Computed values

Y2VAsO8 (I-4m2) by SCAN0 (remark: doubtful: it includes the strain energy of another functional's geometry) => ΔH_mix relative to YVO4 (I41/amd) and YAsO4 (I41/amd) -0.140 meV per atom